DFT results

According to RPBE on PBEsol geometries, Pt on Ru's site at the prismatic ⟨a⟩ edge dislocation in Ru [P63/mmc] (Burgers vector 1/3⟨11-20⟩, line along [0001], glide plane (1-100), one defect per 8.5 Å of line) (remark: the same calculation in r2SCAN missed its lab check in other metals) has a dislocation binding energy Eb (Eb > 0 means attraction) of 0.53 eV.

At the rev-vdW-DF2//r²SCAN+rVV10 level, atomic F adsorbed on AlN(10-10), with one F on each top Al and one H on each top N (coverage 1.08 per nm²) (remark: not checked against measurements; a bond of the surface opens) shows an adsorption energy, defined as E(adsorbate/surface) − E(surface) − E(free adsorbate) of -1.95 eV and an adsorption energy relative to ½ F2 of -0.77 eV.

At the PBEsol on rescaled r²SCAN geometries level, a freestanding (100) thin film (t = 0.67 nm) of NbP [I41md, #109] (4 atomic layers) shows a g(EF), electronic density of states per atom at the Fermi level of 0.642 states/(eV atom).

At the ωB97M-V//ωB97X-D3(BJ) level, the gas-phase dissociation AlCpCl⁺ → AlCp⁺ + Cl (remark: not checked against measurements) shows a reaction energy for dissociation at 0 K of 4.57 eV.

At the r²SCAN molecular dynamics level, the recoil ejection of O from the surface of fluorinated (-111) facet of m-HfO2 carrying 18.3 F per nm² (kick 25° from the outward normal at a random open azimuth to the O atom, which has 3 O-Hf bonds to the surface and lies 1.84 Å below the highest atom, 1.31 nm² cell at 0 K) (remark: not checked against measurements; from the kinematics of one elastic head-on hit from behind, so not a sputtering threshold) shows an incident He ion energy Ei at which T_max reaches the recoil threshold of 17.6 eV, an incident Ne ion energy Ei at which T_max reaches the recoil threshold of 11.5 eV, an incident Ar ion energy Ei at which T_max reaches the recoil threshold of 13.8 eV, an incident Kr ion energy Ei at which T_max reaches the recoil threshold of 21.0 eV, an incident Xe ion energy Ei at which T_max reaches the recoil threshold of 29.2 eV and a minimum electron kinetic energy needed to reach the recoil threshold of 76.6 keV.

According to r²SCAN+rVV10, MeOH adsorbed on GaN(0001), with NH2 on three in four of the top Ga atoms and NH3 on the rest (coverage 0.95 per nm², intact) (remark: not checked against measurements; the slab has an unscreened polarization field) has an adsorption energy, defined as E(adsorbate/surface) − E(surface) − E(free adsorbate) of -0.44 eV.

At the r²SCAN+rVV10//rev-vdW-DF2 level, the reaction Rh(acac)3* → Rh(CH3C(O)CHC(CH2)O)(acac)2* + H* on Rh(111) precovered with 5.7 CO per nm² (1.57 nm² cell, acac: acetylacetonate) (remark: the same calculation in rev-vdW-DF2 missed its lab check on clean surfaces' barriers; any barrier to entering the layer is left out; the slab's lower magnetic state isn't used) shows a transition-state energy relative to the gas-phase reactant of -3.16 eV.

At the PBEsol ΔSCF on r²SCAN+rVV10 geometries level, a surface Si atom (bonded to 4 Ni and Si, and to C of the adsorbate; 0.2 Å above the adsorbate-free surface's top heavy atom; one of 2 alike) beside reacted GaEt3 (split into C2H5Ga (on Ni) and 2 × C2H5 (on Si)) on clean NiSi(010) (Pnma setting, b the shortest axis) (coverage 0.89 per nm²) (remark: its lab check passed, but had no case like this; the thin slab distorts; the surface is metastable, as it has a lower form; other products may be lower) shows an EB(Si 2p3/2) (EF = 0, calibrated to one experimental line) of 99.40 eV and a XPS chemical shift of Si 2p3/2 from the substrate component of -0.37 eV.

At the r²SCAN ΔSCF on r²SCAN+rVV10 geometries level, a surface N atom (bonded to H and 2 Si; 0.3 Å below the adsorbate-free surface's top heavy atom) beside reacted H2O (split into OH (on Si) and H (on N)) on pristine (0001) facet of β-phase Si3N4 (coverage 0.67 per nm²) (remark: its lab check passed, but had no case like this; the surface is metastable, as it has a lower form; other products may be lower) shows a N 1s core-level binding energy (CLBE, from the surface's pre-adsorption vacuum level, aligned to one measured peak) of 403.42 eV, a XPS chemical shift of N 1s from the substrate component of 0.78 eV, an initial-state term of ΔEB(N 1s) relative to the substrate line of 0.18 eV and a final-state (screening) contribution to the N 1s binding energy shift from the substrate line of 0.60 eV.

According to RPBE//rev-vdW-DF2, AlCl adsorbed on Al/Ir-terminated IrAl(110) (1.02 nm² cell) (remark: not checked against measurements) has an adsorption energy per adsorbate averaged over the adlayer, 7.8 per square nanometre, negative if bound of -2.49 eV and an adsorption energy per adsorbate averaged over the adlayer, 8.8 per square nanometre, negative if bound of -2.30 eV.

At the scalar-relativistic LDA level, the Cl–Ru pair (neutral atoms, isolated) (lowest electronic state found, head-on collision, by centre-of-mass energy) (remark: not checked against measurements) shows a classical turning point at 1000 eV of 0.552 angstrom and a classical turning point at 3000 eV of 0.3785 angstrom.

According to LAK, YBi2Cu2O4Se2 [I4/mmm, #139] (r2SCAN structure) has a product of bulk resistivity and electron mean free path for current along a, with constant mean free path of 33.0 ×10⁻¹⁶ Ω m², a ρ₀λ product along c (constant mean free path approximation) of 1850 ×10⁻¹⁶ Ω m² and a resistivity scaling figure of merit ρλ (constant-λ approximation, from orientation-averaged σ) of 49.1 ×10⁻¹⁶ Ω m².

According to rev-vdW-DF2, an ordered monolayer of the phosphonic acid C6H6F9O3P (R-PO(OH)2 → RPO3H* + H*, R = 1H,1H,2H,2H-perfluorohexyl, H* on a surface anion) on clean Cu2O(111) surface (remark: this kind of calculation missed its lab check; a non-stoichiometric surface may be more stable; at one density or more, includes a rearrangement of the surface; at one density or more, a proton has passed between the heads, so the equation gives their average form; at one density or more, protons moved, so the layer isn't quite the equation's product) has an energetically most favorable coverage on a per-molecule basis (out of 1.61, 2.15 and 3.23) of 2.15 molecules/nm².

At the r²SCAN+rVV10 level, a cluster of 5 Au atoms on the bare (0001) surface of α-Al2O3 (lowest flat-lying form) (remark: the flat form isn't level) shows a shortest intracluster Au–Au distance of 2.56 angstrom, a minimum distance to surface O atoms of 2.24 angstrom, a Bader charge transfer from the cluster to the support (positive when the cluster loses electrons) of -0.40 e, a cluster-projected net spin moment, Hirshfeld scheme of 0.7 μ_B and a cluster–substrate binding energy excluding the relaxation of the detached cluster (positive = bound) of 4.21 eV.

According to r²SCAN+rVV10, one In atom on free-standing monolayer 1H-WSe2 with O in place of one Se of the upper face (where it lands from below) (remark: this method missed its lab check) has a height relative to the layer mid-plane (negative below) of -3.91 angstrom.

At the LAK on r²SCAN geometries level, a Zn atom (bonded to 4 O; 3.71 Å from the defect) at interstitial H (charge -1; as a hydroxyl; nearest metals Zn at 2.3 Å, Ga at 2.4 Å, Zn at 2.6 Å, Ga at 2.7 Å and Zn at 2.7 Å) in non-crystalline InGaZnO4 (remark: such values missed their lab check; a learned potential made the glass; the structure isn't a minimum in HSE06; it may ionize in a larger cell; metals trap two of the electrons, and in HSE06 such forms are almost never as stable as charge +1; includes a lasting rearrangement of the glass) shows a ⁶⁷Zn quadrupole coupling constant (C_Q) of 20.9 MHz.

At the r²SCAN level, a freestanding (111) thin film (t = 0.71 nm) of Al3Sc [Pm-3m, #221] (3 atomic layers, with 3.5 O atoms/nm² adsorbed in an ordered layer on the top face) shows a vertical distance of oxygen above the slab's uppermost atom of 0.81 angstrom, a shortest O(ads)–Al interatomic distance of 1.83 angstrom and a shortest O(ads)–Sc interatomic distance of 2.04 angstrom.

At the r²SCAN+rVV10//rev-vdW-DF2 level, surface-bound Al(CH3O)(CH3)2 on aluminum-terminated Al3Ta(110) (remark: the same calculation in rev-vdW-DF2 missed its lab check) shows an energy of adsorption (negative = exothermic) of -2.24 eV and an E_form using solid Al and CH4, H2O and H2 gases as references of -0.36 eV.

According to ωB97M-V//r²SCAN+rVV10, the reaction O-H* + PH3 → O-PH2* + H2 on dried amorphous SiO2, with strained, exposed Si and 1.4 free OH per nm² (1.45 nm² cell) (remark: r2SCAN+rVV10 missed its lab check on barriers; one patch of a glass that a learned potential made; other bonds change too; the slab has a lower form) has an activation energy Ea referenced to the adsorbed state of 3.31 eV and a transition-state energy referenced to the reactants at infinite separation of 2.76 eV.

At the r²SCAN level, an O atom (bonded to 2 Ga and 1 Zn; 3.08 Å from the defect) at interstitial H (charge -1; as H on metal; nearest metals Ga at 1.6 Å, Ga at 2.4 Å, Zn at 2.4 Å, Ga at 2.8 Å and Zn at 2.9 Å) in amorphous InGaZnO_x (In/Ga/Zn molar ratio 1/3/2) (remark: such values missed their lab check; a learned potential made the glass; usually not the lowest form at this charge; includes a lasting rearrangement of the glass; the sign means little, as η is near 1) shows a ¹⁷O quadrupolar coupling constant C_Q of -4.29 MHz and an EFG asymmetry parameter η of 0.98.

According to ωB97X-D3(BJ), gaseous RhMe (name: methylrhodium) (remark: a ground state's spin is unsure) has a q_Hirshfeld(Rh) of 0.23 e, a Hirshfeld (stockholder) charge of the coordinated methyl group of -0.23 e, a Hirshfeld spin density on Rh of 1.93 and a CH3 spin population (Hirshfeld) of 0.07.

According to HISS, a C dangling bond (backed by three Si) with added OH near the interface of SiO2 on the polar faces of 4H-SiC (0.9 Å into the 4H-SiC from interface 2, the C face, (000-1), of 4H-SiC against SiO2) (remark: one site in one model; a lower structure may be missing; the same calculation in HSE06 missed its lab check) has a thermodynamic charge-state transition energy (+1/0) measured from the valence band top of 4H-SiC of 0.02 eV.

At the r²SCAN+rVV10 level, polar orthorhombic ZrO2 (space group 29) with cation-site Ni at 3.12% and compensating O vacancies on 1.56% of the O sublattice (stress-free, one quasi-random Zr31NiO63 cell) shows a Z*(Ni), mean of 2.14 e, a Z*(Zr), mean of 5.35 e and a Z*(O), mean of -2.67 e.

At the HSE06 on r²SCAN geometries level, an O atom (bonded to 3 Ga; 3.65 Å from the defect) at interstitial H (charge -1; as H on metal; nearest metals Ga at 1.5 Å, Ga at 1.9 Å, Ga at 2.9 Å, Ga at 3.2 Å and Ga at 3.3 Å) in non-crystalline Ga2O3 (remark: such values missed their lab check; a learned potential made the glass; usually not the lowest form at this charge) shows a ¹⁷O quadrupolar coupling constant C_Q of 4.18 MHz.

At the ωB97M-V/C-PCM//B3LYP-D4 level, the aqueous cleavage of the Si-N bond of Si(NH2)3-N(CH3)2 (a cluster model of SiCN) by HF with H3O⁺ (3 further explicit waters, etchant at 1 mol/L, its parts already together, associative path) (remark: this method missed its lab check) shows a relative Gibbs energy of the pre-reactive complex (25 °C, separated reactants as zero) of -60.3 kJ mol⁻¹, a first transition-state free energy referenced to the reactants at infinite separation (silicon–fluorine bond formation, 25 °C) of -52.1 kJ mol⁻¹, a free energy ΔG of the reaction intermediate referenced to infinitely separated reactants (adduct, 25 °C) of -138.2 kJ mol⁻¹, a Gibbs energy of the Si–N cleavage transition state (TS2) at 25 °C measured from the reactants at infinite separation of -100.8 kJ mol⁻¹ and a ΔG of the product complex vs. separated reactants (25 °C) of -227.0 kJ mol⁻¹.

At the ωB97M-V//ωB97X-D3(BJ) level, the gas-phase dissociative ionization e⁻ + MoCpF → MoCp + F⁺ + 2 e⁻ (remark: not checked against measurements) shows a reaction threshold energy from thermochemistry at 0 K of 23.93 eV.

According to ωB97M-V//ωB97X-D3(BJ), H atom loss from gas-phase SiHCl2I⁻ to give SiCl2I⁻ (remark: not checked against measurements) has a reaction energy for dissociation at 0 K of 1.55 eV.

According to RPBE//r²SCAN+rVV10, the reaction C4H12NSi* + H2 → C4H13NSi + H* at a full inhibitor layer of bis(dimethylamino)dimethylsilane (bound by SiMe2(NMe2)2 → SiC4H12N* + C2H6N*; 1.3 per nm²) on clean W(110) surface (1.48 nm² cell) (remark: r2SCAN+rVV10 missed its lab check on layers' densities and losses; the products lie above the transition state; the saddle covers only an earlier part of the step; the saddle may be that of another motion) has an activation energy Ea referenced to the adsorbed state of 0.43 eV and a transition-state energy referenced to the reactants at infinite separation of 0.45 eV.

According to ωB97M-V//PBE0-D3(BJ), the gas-phase reaction WO2Br2 + SiH4 → WO2HBr + SiH3Br (remark: not checked against measurements) has a one-step barrier height in enthalpy at 298 K with respect to the free reactants of 107.2 kJ mol⁻¹, an activation Gibbs energy ΔG‡ at 298 K and 1 bar for a single step, with separated reactants as the zero of energy of 148 kJ mol⁻¹, an activation Gibbs energy ΔG‡ at 500 K and 1 bar for a single step, with separated reactants as the zero of energy of 177 kJ mol⁻¹ and an activation Gibbs energy ΔG‡ at 700 K and 1 bar for a single step, with separated reactants as the zero of energy of 207 kJ mol⁻¹.

At the r²SCAN+rVV10 level, zinc blende Al0.67Sc0.33N with B on 16.7% of the cation sites (stress-free, one quasi-random Al24Sc16B8N48 cell) shows a Bader charge of Al (average) of 2.48 e, a Bader charge of Sc (average) of 1.88 e, a Bader charge of B (average) of 2.23 e and a Bader charge of N (average) of -2.24 e.

According to r²SCAN+rVV10//rev-vdW-DF2, Al(CH3CH(CH2)CH3)Br2(ad) dissociation to Al(CH3CH(CH2)CH3)Br(ad) + Br(ad) over Al3Ti(110) (Al termination) (remark: the same calculation in rev-vdW-DF2 missed its lab check; the top lies below the separated reactants or products) has a transition-state energy relative to the adsorbed reactant of 0.11 eV and a transition-state energy relative to the gas-phase reactant of -1.96 eV.

At the PBE0-D3(BJ)//ωB97X-D3(BJ) level, gaseous NiClBr⁺ (quartet, cation of: bromochloronickel) (remark: the doublet is spin-contaminated, so the true gap may differ much; a ground state's spin is unsure) shows an electronic energy difference E(doublet) − E(quartet) of 0.11 eV.